Dissolved Y in TiN [Fm-3m] (chemical potentials bounded by the elemental phases or spontaneous vacancy formation, competing compounds not considered) was studied in PBEsol on r2SCAN geometries (remark: the same calculation in r2SCAN missed its lab check), where its Ti-rich equilibrium activation enthalpy of diffusion via V_Ti, with its most stable site as the zero of energy equals 6.23 eV and its equilibrium activation energy Q for diffusion via Ti vacancies in the N-rich limit, measured from its lowest-energy site equals 3.69 eV.
Within r2SCAN, the vacancy-Sn pair (V_Ga–Sn_Ga) in zinc blende GaAs [F-43m] (total spin moment of 1 μB in the -1 charge state and 0 μB in the -2 charge state) (remark: depends on the cell's size; such barriers missed their lab check, and real ones can be far lower) is found to have an electron capture barrier E_b (classical, CCD, initial charge state q = -1) of 0.22 eV, a nonradiative electron capture barrier in the Marcus approximation, charge state -1 before capture of 0.63 eV and a nonradiative hole capture barrier in the Marcus approximation, charge state -2 before capture of 0.19 eV.